DFT results

amorphous In-Zn oxide (In:Zn = 5:1), Zn atom (bonded to 4 O; 2.51 Å from the defect) at interstitial H (charge -1; as a hydroxyl; nearest metals Zn at 2.5 Å, Zn at 2.6 Å, In at 2.7 Å, In at 2.7 Å and In at 2.8 Å); LAK on r2SCAN geometries (remark: such values missed their lab check; a learned potential made the glass; it may ionize in a larger cell; metals trap two of the electrons, and in HSE06 such forms are almost never as stable as charge +1); quadrupole coupling C_Q of ⁶⁷Zn: -7.2 MHz
hexagonal zirconium boride in No. 191, F bound to the Zr vacancy, nearest neighbors of F: 1 B; r2SCAN+rVV10 on rescaled r2SCAN geometries (remark: not checked against measurements); binding energy of interstitial F to the vacancy (positive if they attract, without zero-point energy): 3.10 eV; binding energy of interstitial F to the vacancy (positive if they attract, with zero-point energy from r2SCAN): 3.13 eV
N₂O adsorbed on CO-precovered Mo(110) with 10.7 CO per nm², simulation cell of 1.12 nm² in the surface plane; r2SCAN+rVV10//rev-vdW-DF2 (remark: the same calculation in rev-vdW-DF2 missed its lab check on clean surfaces; an adsorbed state may be short-lived); adsorption energy (negative if bound): -1.64 eV
clean Si(111)-(2×2) adatom–rest-atom surface, surface Si atom (bonded to 3 Si, and to Cl of the adsorbate; 0.2 Å above the adsorbate-free surface's top heavy atom) beside reacted SiCl4 (split into Cl3Si (on Si) and Cl (on Si)), adsorbate coverage of 0.65 per nm²; HSE06 ΔSCF on r2SCAN+rVV10 geometries (remark: its lab check passed, but had no case like this; the real surface's full reconstruction is left out; other products may be lower); core-level Si 2p3/2 binding energy (from the vacuum level of the adsorbate-free surface, calibrated to one measured line): 105.14 eV; core-level Si 2p3/2 binding-energy shift (relative to the substrate's own line): 1.04 eV